Calculated properties

rock-salt magnesium oxide, complex formed by N on the O site and N on the O site, charge +3, spin 1/2, about C2v symmetry, nucleus: Mg with 4 O at 1.89 to 2.11 Å and 2 N at 1.98 to 2.54 Å, 2.54 Å from the atom with the most spin, mean of 2 alike
functional: r2SCAN on HSE06 geometries
remark: the isotropic part lacks core polarization
isotropic ²⁵Mg hyperfine coupling a: -12.8 MHz
axial ²⁵Mg hyperfine coupling b (A∥ = a + 2b): -1.62 MHz

baddeleyite (zirconium dioxide), complex formed by Mg on the Zr site and N on the O site, charge +2, spin 1/2, on the O site with 3 Zr at a mean 2.09 Å, about C1 symmetry, nucleus: Mg with 4 O at 1.94 to 2.03 Å and 1 N at 2.03 Å, part of the defect, 2.03 Å from the atom with the most spin
functional: HSE06
remark: the isotropic part lacks core polarization
isotropic ²⁵Mg hyperfine coupling a: -11.7 MHz
axial ²⁵Mg hyperfine coupling b (A∥ = a + 2b): -1.48 MHz